According to r2SCAN ΔSCF on r2SCAN+rVV10 geometries, a surface Zn atom (bonded to 3 O, and to O of the adsorbate; 1.2 Å below the adsorbate-free surface's top heavy atom; one of 2 alike) beside intact adsorbed H2O2 on (0001) face of wurtzite-structure ZnO after hydroxylation, carrying 5.6 OH bridges per nm² (0.92 nm⁻² coverage) (remark: the slab has an unscreened polarization field; the slab's own field lowers the top's lines by roughly 0.2 eV against the substrate's; its calibration, in a metal, may not carry over; at best metastable, as a reacted form is lower; a bond of the surface opens) has a BE(Zn 2p3/2) relative to E_vac of the surface prior to adsorption (single-line experimental calibration) of 1024.20 eV.